LDA on r2SCAN+rVV10 geometries run on wurtzite AlN(0001) capacitor with shorted RuAl(110) electrodes, 8 cation planes thick, CsCl-type RuAl strained to fit the film, abrupt single-domain model, polarized from bottom to top, with one N vacancy in the outermost layer at the top interface, one per 83 Å², neutral cell (remark: not checked against measurements; the electrode is strained by up to 6.2%; an electrode reconstructed) finished: energy of vacancy formation (uncorrected, N₂ reservoir at 0 K) = 3.19 eV
RPBE on r2SCAN+rVV10 geometries run on shorted MIM capacitor with a wurtzite AlN(0001) dielectric and W(110) electrodes, 8 cation planes thick, bcc W strained to fit the film, abrupt single-domain model, polarized from bottom to top, with one N vacancy in the layer of cation plane 4 from the bottom, one per 42 Å², neutral cell (remark: not checked against measurements) finished: energy of vacancy formation (uncorrected, N₂ reservoir at 0 K) = 4.85 eV
r2SCAN+rVV10 run on polar o-phase (Pca21) Hf₀.₅Zr₀.₅O₂ (111) layer between two grounded Pt (111) contacts, 6 cation planes thick, ordered alloy, fcc Pt strained to fit the film, abrupt single-domain model, polarization counted from cubic fluorite, polarized from bottom to top, with one O vacancy just under cation plane 3 from the bottom (by its place in the cubic fluorite), on a site that is fourfold in the bulk, one per 45 Å², neutral cell (remark: not checked against measurements; an electrode reconstructed; includes a local reversal of the film's polarization; includes a change in the film far from the defect; includes a slide or shear of the stack; includes the electrode's rearranging) finished: energy of vacancy formation (uncorrected, O₂ reservoir at 0 K) = 3.97 eV
PBEsol with a finer k-mesh on r2SCAN+rVV10 geometries run on shorted MIM capacitor with a wurtzite Al₀.₆₇Sc₀.₃₃N(0001) dielectric and Mo(110) electrodes, 8 cation planes thick, ordered alloy with zigzag chains of the rarer cation, bcc Mo strained to fit the film, abrupt single-domain model, polarized from bottom to top, with one N vacancy in the outermost layer at the top interface, one per 83 Å², neutral cell (remark: not checked against measurements) finished: energy of vacancy formation (uncorrected, N₂ reservoir at 0 K) = 2.93 eV